{"formula": "ordered Na1.75Li0.25Se", "sg": "P-43m", "xc": "HSE", "remark": "doubtful: it includes the strain energy of another functional's geometry", "alloy formation enthalpy from the Fm-3m parent compounds Li2Se and Na2Se [meV atom⁻¹]": 20.45}